Computed values

We ran r²SCAN+rVV10 with HSE06 band edges on tetragonal InGaAs2(100) [zincblende (110)] grown on tetragonal AlGaAs2(100) [zincblende (110)] and found that its valence offset (film less substrate) is 0.430 eV and its conduction offset (film less substrate) is -0.761 eV.

When cubic BaZrO3(100) grown on cubic HfO2(111) is calculated with r²SCAN+rVV10 with HSE06 band edges, the valence offset (film less substrate) is -0.0375 eV and the conduction offset (film less substrate) is -0.790 eV.

We ran r²SCAN+rVV10 with HSE06 band edges on tetragonal ZrO2(001) grown on aragonite-type LaBO3(101) and found that its valence offset (film less substrate) is -0.778 eV and its conduction offset (film less substrate) is -1.82 eV.

When cubic RuSi(110) grown on trigonal SiO2(01-11) is calculated with r²SCAN+rVV10 with HSE06 band edges, the valence offset (film less substrate) is 4.06 eV and the conduction offset (film less substrate) is -3.11 eV.

We ran r²SCAN+rVV10 with HSE06 band edges on R-3m AgScO2(01-12) on Fm-3m SnTe(100) and found that its valence offset (film less substrate) is -2.55 eV and its conduction offset (film less substrate) is 0.715 eV.

We ran r²SCAN+rVV10 with HSE06 band edges on Pn-3m Ag2O(110) on Fd-3m Ge(110) and found that its valence offset (film less substrate) is -1.04 eV and its conduction offset (film less substrate) is -0.684 eV.

When rhombohedral CaGa2As2(10-14) grown on cubic SrTiO3(100) is calculated with r²SCAN+rVV10 with HSE06 band edges, the valence offset (film less substrate) is 4.04 eV and the conduction offset (film less substrate) is 1.11 eV.

When cubic ZnSe(100) grown on hexagonal WSe2(0001), lattice match 2 is calculated with r²SCAN+rVV10 with HSE06 band edges, the valence offset (film less substrate) is -0.215 eV and the conduction offset (film less substrate) is 0.711 eV.